DFT results

* Cu3Ir2(10-11) [R-3m], 9.2 Å film: SOGGA DOS within ~0.2 eV of EF 0.861 states/eV per atom
* Hf3TaMn4 [P4/mmm], (110) surface, 4.4 Å film: GGA-PBEsol theoretical band-gap energy 0.0 eV
* AlIrLa(10-10) [P-62m], 18.3 Å film: GGA-PBEsol electron work function 2.6 eV
* α-lithium magnesium nitride [F-43m], neutral V_{N} center, 48-atom cell: LDA (remark: doubtful) cell spin magnetic moment 0.267 μ_B, largest atomic spin magnetic moment 0.003 μ_B
* Fe2CoPt2Ni [P4mm], (110) surface, 7.5 Å film: HSE06 (remark: doubtful) spin polarization P close to the Fermi level -20.00 %
* SnSc5Te5 [C2/m]: r²SCAN V/N 28 Å³/atom
* GaNiTlF6 [P312]: PBEsol+DMFT largest long-lived d-shell local moment in the paramagnetic state 1.934 μ_B, largest instantaneous d-shell magnetic moment 1.951 μ_B
* Ga6ZrMg [P4/mmm], neutral Mg_{Ga} center (site 1 of 2), 32-atom cell, from the pure elements: r2SCAN+rVV10 E_f 0.0 eV
* Fe3Al [Fm-3m], Ca substituting for Fe (next to 4 Al and 4 Fe), 1 in 24: LDA (remark: doubtful: it includes the strain energy of another functional's geometry) ΔE_sub 3.3 eV
* ReTl2Br6 [C2/m]: SCAN (remark: not the ground state) magnetic moment per atom 0.3 Bohr magnetons per atom
* SnHf2SSe5 [Cm], two-dimensional (2D) nanosheet, 2 layers: SevenNet-0+D3(BJ) (machine-learned potential) cleavage energy Ecl 0.4 J/m²
* Pt6Al3In5Si [R3]: HSE06 theoretical band-gap energy 0.0 eV
* CuMgKS2 [P2/c], neutral V_{Cu} center, 40-atom cell, from the pure elements: GGA-PBEsol (remark: doubtful: it relaxed to a cell whose proportions differ from the given one's by over 8%) E_f 1.3 eV
* ZrSb [Cmcm], neutral V_{Sb} center (9-fold site), 36-atom cell: r²SCAN DOS within ~0.4 eV of EF 0.579 states/eV per atom
* BiCa4Te2I [I4/mmm]: GGA-PBEsol theoretical min. direct gap 0.878 eV
* Sc8Fe2InGa5 [I4/mmm]: r²SCAN (remark: doubtful: the cells may be in different spin or electronic states, so their differences needn't come from the stated change) Sc4FeGa3–Sc4FeIn3 mixing energy (P4/mmm endmembers as reference) 13.40 meV/atom
* ordered Mg0.75Cd0.25S [P-43m], Hg_{Cd} center, 1 in 8: M06-2X theoretical largest energy gap near the Fermi level 5.849 eV, theoretical HOMO-LUMO energy gap ΔEHL 5.849 eV
* ZrHf3S5Se3 [P3m1], Bi_{Hf} center (site 2 of 3), 1 in 9: optB88-vdW theoretical largest energy gap near the Fermi level 0.296 eV, theoretical HOMO-LUMO energy gap ΔEHL 0.000 eV
* Al2LaBaGe2 [P-3m1], Ni_{Al} center, 1 in 8: LDA (remark: doubtful: it includes the strain energy of another functional's geometry) ΔE_sub -0.3 eV
* ordered Hf0.5Ti0.5Zn [Fm-3m], In_{Zn} center, 1 in 16: HSE06 DOS within ~0.4 eV of EF 0.373 states/eV per atom
* Zr2HfScN [P2/m], W_{Zr} center, 1 in 12: GGA-PBEsol DOS within ~0.4 eV of EF 0.904 states/eV per atom
* AuScBaSe3 [P2_1/m]: HSE06 theoretical band-gap energy 1.0 eV
* Rh5Ir4 [I4/mmm]: GGA-PBEsol DOS within ~0.2 eV of EF 1.020 states/eV per atom
* InPd2Ti2Sb [Fdd2], Ge_{In} center, 1 in 4: r2SCAN+D3(BJ)-ATM (remark: doubtful: it includes the strain energy of another functional's geometry) ΔE_sub 0.0 eV
* VTe5 [Cmcm], two-dimensional (2D) nanosheet, 2 layers: rVV10 (remark: doubtful: the k-mesh, or the interpolation on it, may be too coarse) electron work function 4.6 eV
* Ga4In2As3Sb3 [P31m], Pb_{In} center, 1 in 6: MACE-MPA-0 (machine-learned potential) ΔE_sub 0.7 eV
* PtIr2(100) [I4/mmm], 5.5 Å film: r²SCAN average nearest-neighbour interatomic distance 2.588 Å, z_max − z_min of the slab's atomic positions 3.906 Å, shortest interatomic distance d_min 2.580 Å
* Cu2SrO3 [Cmmm], Ag_{Cu} center, 1 in 12: r2SCAN+SOC (remark: doubtful: it includes the strain energy of another functional's geometry) ΔE_sub 1.4 eV
* IrTi3(010) [Immm], 4.4 Å film: HSE06 (remark: doubtful: it includes the strain energy of another functional's geometry) surface energy γ 2.2 J/m²
* Cu4PdU [F-43m]: r²SCAN theoretical largest energy gap near the Fermi level 0.216 eV, theoretical HOMO-LUMO energy gap ΔEHL 0.216 eV
* Sb3As5Se12 [Pm]: PET-OMat-S+D3(BJ) (machine-learned potential) V/N 25 Å³/atom
* NbTa4C4(001) [I4/m], 6.7 Å film: r²SCAN average nearest-neighbour interatomic distance 2.135 Å, z_max − z_min of the slab's atomic positions 4.677 Å, shortest interatomic distance d_min 2.081 Å